Calculated properties

[EAM (force field)] NiCu7 in Fm-3m, -2.4% biaxial strain in the (001) plane: strain-induced change in total energy = 6.761 meV per atom, mean in-plane stress (negative in compression) = -4.121 GPa
[PBEsol] SnWO5 in Pmn21, at 3 GPa: volume = 13.8 Å³ per atom
[PBEsol] InScZnO4 in R3m, -1% uniaxial strain along [11-20]: mh* (harmonic average over directions) = 1.758 mₑ
[r2SCAN] Sn3SeTe2 in C2/m, +1.6% uniaxial strain along [010]: unit-cell parameter a = 7.629 angstrom, cell parameter along the b axis = 13.50 angstrom, c = 7.634 angstrom, ρ = 6.207 g/cm^3, average nearest-neighbour interatomic distance = 3.072 angstrom, minimum first-shell distance around Sn = 3.017 angstrom
[PBEsol] NbZrGe2O8 in P-4m2: volume = 10.5 Å³ per atom
[PBE+D2] Ge3N4 in I-43d (remark: doubtful: it includes the strain energy of another functional's geometry): formation energy from the elements = -0.11 eV atom⁻¹ [measured: Ge3N4 (phase not stated): formation enthalpy -15.7 kcal/mol (298 K)]
[PW91] Pt2Si in P-62m, +2.4% biaxial strain in the (0001) plane: density of electronic states g(E) within roughly 0.2 eV on either side of the Fermi level = 0.201 states/eV per atom, strain-induced change in total energy = 8.501 meV per atom, mean in-plane stress (negative in compression) = 3.953 GPa
[PBEsol] Cr4S3OBr4, two-dimensional structure: unit-cell parameter a = 6.836 angstrom, cell parameter along the b axis = 8.995 angstrom, average nearest-neighbour interatomic distance = 2.283 angstrom, distance between the outermost atomic planes = 5.604 angstrom, minimum first-shell distance around O = 2.063 angstrom, distance from oxygen to the furthest atom in its first coordination sphere = 2.154 angstrom
[rSCAN] Al2ScGaO6 in Pmma, Pmma order with 33% unlike pairs (remark: doubtful: it includes the strain energy of another functional's geometry): ΔE relative to the Imm2 configuration = -2.227 meV per atom
[revPBE] Ga2PbTe4 in I-4m2, at 3 GPa: volume = 30.5 Å³ per atom
[PBE] ordered SnZr0.5Ti0.5O3 in P4mm: min. optical phonon freq. at Γ (imag. as negative) = -52.21 cm-1, mean electronic dielectric constant ε∞ = 6.255, n∞ (orientational average) = 2.501, birefringence (ne − no) = -0.044
[PBEsol] ordered Cd0.75Zn0.25S0.75Se0.25 in Ima2: ρ = 4.994 g/cm^3, average nearest-neighbour interatomic distance = 2.424 angstrom, unit-cell parameter a = 8.144 angstrom, cell parameter along the b axis = 8.178 angstrom, c = 11.54 angstrom